the gas-phase dissociative electron attachment e⁻ + SiMe3(NCO) → SiMe3⁻ + NCO was studied in PBE0-D3(BJ)//ωB97X-D3(BJ) (remark: not checked against measurements), where its thermochemical threshold at 0 K equals 4.52 eV.

Within r2SCAN-D4//ωB97X-D3(BJ), the gas-phase EI fragmentation H2NCH2CH2NH2 + e⁻ → [NH2CH2CH2]⁺ (rearrangement ion) + NH2 + 2e⁻ (parent molecule: ethylenediamine) is found to have a thermochemical threshold at 0 K of 8.65 eV.

the gas-phase reaction SiHMe3 + H2O → SiMe3(OH) + H2 was studied in CCSD(T)//PBE0-D3(BJ) (remark: not checked against measurements; the barrier from the reactants' complex may be much higher), where its ΔH^‡ at 298 K for one step, referenced to isolated reactants equals 163.0 kJ mol⁻¹.

Within r2SCAN+rVV10, the reaction Br* + H* → HBr (ligand's removal by adsorbed hydrogen; following HBr → Br* + H*) on bare Ru(0001) facet (1.01 nm² supercell) (remark: not checked against measurements) is found to have an activation energy of 2.43 eV, an E_a,rev (from an intermediate) of 0.17 eV and a maximum uphill energy along the full pathway through desorption, from any state to any later one of 3.00 eV.

(Be, Si)-codoped w-AlN with Be on 12.5% and Si on 12.5% of cation sites (fully relaxed Al36Be6Si6N48 supercell, one special quasi-random structure) was studied in PBEsol, where its longitudinal sound velocity v_33^D equals 10.71 km s⁻¹.

Within B3LYP-D4/C-PCM with no outer waters, aqueous-phase C2H2O3²⁻ (singlet; ligand, in any protonation state: glycolate) is found to have a highest vibrational wavenumber in the harmonic approximation of 2829 cm⁻¹.

Interstitial N paired with interstitial O in cubic rhodium metal (Rh) (Fm-3m, #225) (periodic simulation cell of 108 sites) was studied in PBEsol on rescaled r2SCAN geometries (remark: not checked against measurements; only an order of magnitude, with no vibrational entropy), where its log₁₀ K_pair at 100 °C (dilute-limit equilibrium ratio of pair concentration to the product of isolated-solute concentrations, all per host atom) equals 1.6 and its log₁₀ K_pair at 400 °C (dilute-limit equilibrium ratio of pair concentration to the product of isolated-solute concentrations, all per host atom) equals 1.4.

The reaction N-[C4H8O]* + Hf(NMe2)4 → N-Hf(NMe2)3* + [C4H8O]NMe2* (Hf(NMe2)4 = tetrakis(dimethylamido)hafnium) at a full inhibitor layer of butanal (bound by butanal → C4H8O*; 0.9 per nm²) on amorphous Si3N4 with 4.3 NH2 and 4.3 NH per 100 Å² of surface (surface cell area 1.16 nm²) was studied in rev-vdW-DF2//r2SCAN+rVV10 (remark: not checked against measurements; its edge-sharing tetrahedra may be unusually reactive; one patch of a glass that a learned potential made; the slab has a lower form), where its ΔE‡ relative to the separated reactants equals 1.31 eV, its activation energy from the adsorbed state equals 2.16 eV and its E(adsorbed products) − E(separated reactants) equals -0.10 eV.

An ordered monolayer of the sulfonic acid C18H38O3S (R-SO3H → RSO3* + H*, R = octadecyl, H* on a surface anion) on TiO2(101) (anatase, clean surface) was studied in rev-vdW-DF2 (remark: this kind of calculation missed its lab check), where its surface density that minimises the energy per adsorbed molecule (2.58, 3.45 and 5.17 compared) equals 2.58 molecules/nm².

Within ωB97M-V//ωB97X-D3(BJ), gaseous Si(OMe)3(O2CH) (name: (formato)trimethoxysilane) is found to have a ΔE_relax (cation, neutral geometry → cation geometry) of -1.02 eV.

Within scalar-relativistic PBE0, an isolated pair of neutral Ni and Te atoms (lowest electronic state found, head-on collision, by centre-of-mass energy) (remark: not checked against measurements) is found to have an apsis of the collision at 1000 eV of 0.625 angstrom and an apsis of the collision at 3000 eV of 0.4512 angstrom.

Within rev-vdW-DF2, CH3* + O* → CH2* + OH* on Mo(110) (remark: this method missed its lab check) is found to have an activation energy E_a (reference: reactants adsorbed separately) of 1.38 eV.

Within B2GP-PLYP-D3(BJ)//ωB97X-D3(BJ), the gas-phase ion-pair formation e⁻ + SiMe(OH)2 → Si(OH)2⁺ + CH3⁻ + e⁻ (remark: not checked against measurements) is found to have a thermochemical threshold at 0 K of 10.74 eV.

Within r2SCAN+rVV10//rev-vdW-DF2, an adlayer of dmap on Si-terminated NiSi2(111) (1.54 nm² cell, dmap: 1-dimethylamino-2-propoxide) (remark: not checked against measurements; the surface itself rearranges; a forced packing, past saturation) is found to have a ΔE_f per adsorbate at θ = 5.2 nm⁻² (ref. CH4(g), H2O(g), NH3(g), H2(g)) of 4.73 eV and a ΔE_f per adsorbate at θ = 5.9 nm⁻² (ref. CH4(g), H2O(g), NH3(g), H2(g)) of 5.66 eV.

Within ωB97M-V/SMD//B3LYP-D4, the aqueous-phase reaction of the [B(OH)3-F]⁻ anion with water to break the B-F bond (3 further explicit waters, in pure water, dissociative path) (remark: this method missed its lab check) is found to have an electronic energy of the pre-reaction complex with respect to the separated reactants of -45.3 kJ mol⁻¹, an electronic energy of the first transition state relative to the separated reactants (B-F breaks) of -14.1 kJ/mol, an electronic energy of the intermediate relative to the separated reactants (with the bond broken and nothing in its place) of -44.7 kJ/mol, a ΔE_el(TS2, B–O formation) vs. separated reactants of -11.9 kJ mol⁻¹ and a ΔE_el(separated reactants → product complex) of -10.0 kJ mol⁻¹.

Within RPBE//rev-vdW-DF2, the reaction ScCl3* + AlH2* → AlH2Cl* + ScCl2* on Al/Sc-terminated Al3Sc(111) (remark: the saddle is only one stage's, and another may be higher; DFT didn't follow the whole path; the top lies below the separated reactants or products) is found to have an activation energy E_a (reference: reactants adsorbed separately) of 0.71 eV.

an isolated neutral Na–P atom pair (lowest-energy state found, classical scattering from the repulsive branch, as a function of c.m. collision energy) was studied in scalar-relativistic MP2 (remark: not checked against measurements), where its momentum-transport cross section for collisions at 100 eV equals 2.40 Å², its momentum-transport cross section for collisions at 300 eV equals 1.34 Å², its momentum-transport cross section for collisions at 1000 eV equals 0.593 Å² and its momentum-transport cross section for collisions at 3000 eV equals 0.234 Å².

dissociative electron ionisation of an isolated ZrHCl2 molecule into ZrCl2⁺, atomic hydrogen and 2 outgoing electrons was studied in B2GP-PLYP-D3(BJ)//ωB97X-D3(BJ) (remark: not checked against measurements), where its thermochemical threshold at 0 K equals 10.25 eV.

Interstitial H in diamond cubic Si (Fd-3m) (in its lowest form at each charge) was studied in r2SCAN, where its relaxation volume of the defect with charge -1, electron chemical potential at the VBM equals 0.4 Å^3, its ΔV_rel (q = -1, E_F = E_C) equals 3.2 Å^3, its dE_f/dε_∥ ((001) biaxial strain, tension positive, charge state -1, E_F = E_VBM) equals -3 meV/%, its strain derivative of the defect formation energy for uniaxial stress along [110] (tensile strain positive), charge state -1, E_F at the VBM, minimum over defect orientations equals -9 meV/% and its max. dE_f/dε over orientations (uniaxial stress ∥ [110], tensile ε > 0, q = -1, E_F = E_VBM) equals 6 meV/%.

Within LDA on r2SCAN+rVV10 geometries, a Pca2_1 ZrO2 (100) slab in vacuum (6 cation layers) (polar axis [001], NH3-covered surfaces (2 NH3/26 Å² each)) (remark: not checked against measurements) is found to have a γ_surf (mean of both faces, relative to the crystal and free NH3 at 0 K) of 0.21 J m⁻², a relative energy (references: bulk monoclinic P21/c and free NH3, 0 K) of 95.2 meV per cation, a total energy of the corresponding bulk phase relative to the bulk m-phase (P21/c) of 40.1 meV per cation and an energy of adsorption on the initially bare film, per NH3 (negative when energetically favoured) of -1.230 eV.

a perfect crystal of fcc Cu (pulled normal to (111) at 0 K with the lateral lattice held and no shear, in its smallest cell, which allows no slip) was studied in r2SCAN (remark: not checked against measurements), where its theoretical strength σ_th (maximum normal stress in tension) equals 24.8 GPa.

the reaction SiCl3F* → SiCl2F* + Cl* on Si-terminated hexagonal MoSi2(10-11) was studied in harmonic transition-state theory on RPBE//rev-vdW-DF2, where its log10 of the backward rate constant in site⁻¹ s⁻¹ at 300 °C and unit coverages equals 1.8 and its log10 of the reaction probability per incident gas molecule at 300 °C equals -15.0.

α-gold monoselenide (relaxed using the r2SCAN functional, b the shortest axis and a the longest) was studied in PBEsol + Boltzmann transport with a constant relaxation time (remark: the same calculation in r2SCAN missed its lab check on Hall coefficients for a constant mean free path; without dispersion, so weakly bound layers or chains may lie too far apart; a component's sign depends on the scattering that is assumed; so anisotropic that a polycrystal's value can lie far from the mean; numerically unsure, as it hardly conducts in one direction), where its direction-averaged initial slope dρ_H/dB of the ordinary Hall resistivity at 295 K (negative if electron-like) equals -37.2 ×10⁻¹⁰ m³/C.

a 4-atom W cluster on Ta(110) (lowest form found, unreacted with the surface) was studied in PBEsol (remark: the same calculation in r2SCAN+rVV10 missed its lab check), where its per-atom dissociation energy of the supported cluster into isolated adatoms equals 0.69 eV, its single-atom removal energy, referenced to an isolated adatom on the surface equals 1.25 eV, its formation energy per metal atom (reference: bulk metal) equals 1.21 eV, its average binding energy per atom of the supported cluster, free-atom reference (positive = bound) equals 7.93 eV and its reaction energy for dissociation into adsorbed fragments of 2 and 2 atoms equals 1.64 eV.

The etch step (*Ge)GeCl3 → *GeCl + GeCl2(g) (GeCl2 leaving; once the site has reacted with 2 HCl) on Ge(111) with one Cl on each top Ge atom (1.25 nm² supercell) was studied in HSE06-D3(BJ)//r2SCAN+rVV10 with a ωB97M-V cluster correction (remark: not checked against measurements; includes the strain of a crowded layer), where its reaction energy with the adsorbed products as the final state equals -0.56 eV.

Within r2SCAN, cubic Pt7Li (Fm-3m, #225) (remark: not checked against measurements) is found to have a contribution of open sheets to the total Fermi surface area of 93 % and a closed hole pockets, proportion of FS area of 7 %.

Within rev-vdW-DF2 on r2SCAN+rVV10 geometries, one HF molecule in amorphous organosilicate dielectric (SiCOH) containing one -CH3 group per silicon atom (simulated as Si22C22O33H66) (energetically preferred site in one glass model, centered 2.61 Å from the nearest atom of the unperturbed network, closest approach H–O at 1.70 Å) (remark: not checked against measurements; the glass is a bond-switching model) is found to have an incorporation energy E_inc (free-gas reference, negative means bound) of -0.55 eV.

the aqueous [CeF2(OH)(H2O)2] complex (distorted trigonal bipyramidal, doublet) was studied in ωB97M-V/SMD//B3LYP-D4 with no outer waters, where its Ce–F Wiberg bond index (min) equals 0.67, its largest Wiberg index of any bond between cerium and fluorine equals 0.69, its Ce–OH Wiberg bond index equals 0.79, its WBI_min(Ce–OH2) equals 0.24 and its WBI_max(Ce–OH₂) equals 0.26.

Within r2SCAN on r2SCAN+rVV10 geometries, a (11-20) slab in vacuum with 5 cation layers cleaved from bulk wurtzite ZnO (space group P6_3mc) (pristine surface) (remark: not checked against measurements) is found to have a γ_surf (mean of both faces) of 1.17 J m⁻², an E_rel (ref. bulk WZ, P63mc) of 425.7 meV per cation and an absolute vacuum-level difference between the two surfaces of 0.00 eV.

Within LAK on r2SCAN geometries, an In atom (neighbours O at 2.13, 2.13, 2.14, 2.20, 2.23 and 2.27 Å; nearest metal Ga at 2.99 Å; 2.83 Å from the defect) at interstitial H (charge 0; as H on metal; nearest metals Ga at 2.2 Å, In at 2.8 Å, Ga at 2.8 Å, Ga at 3.0 Å and Ga at 3.1 Å) in amorphous oxide of In and Ga in the atomic ratio 1:5 (remark: a learned potential made the glass; the structure isn't a minimum in HSE06; the isotropic part lacks core polarization; this form is never the stable one in HSE06) is found to have a ¹¹⁵In Fermi contact hyperfine coupling of -52.4 MHz, a smallest-magnitude principal value of the ¹¹⁵In hyperfine tensor of -51.2 MHz, a ¹¹⁵In hyperfine coupling tensor principal component (intermediate in magnitude) of -51.5 MHz and a largest-magnitude principal value of the ¹¹⁵In hyperfine tensor of -54.6 MHz.

Ru_5 on clean AlN(10-10) (lowest-energy flat-lying configuration) was studied in r2SCAN+rVV10, where its minimum intra-cluster Ru-Ru bond length equals 2.26 angstrom, its shortest distance to a surface N atom equals 1.91 angstrom, its Bader net charge on the supported cluster (positive = electron-deficient) equals -0.83 e, its Σm_Hirshfeld over the cluster atoms (spin only) equals 2.4 μ_B and its adhesion energy of the cluster to the support, without cluster relaxation energy (positive = attractive) equals 9.14 eV.

Within LAK ΔSCF on r2SCAN geometries, an O atom (neighbours Ga at 1.84 Å (which has 4 O), In at 2.10 Å (6 O), In at 2.12 Å (5 O); 2.5 Å from the defect) at interstitial H (charge -1; as H on metal; nearest metals Zn at 1.8 Å, In at 2.0 Å, In at 2.4 Å, Ga at 2.7 Å and Ga at 2.7 Å) in melt-quenched amorphous InGaZnO4 (quench rate 3 K/ps) (remark: not checked against measurements; a learned potential made the glass; usually not the lowest form at this charge; without the cell's charged background, about 0.2 eV higher per unit of positive charge) is found to have a XPS chemical shift ΔE_b of the O 1s level relative to its mean in the defect-free film of -0.31 eV.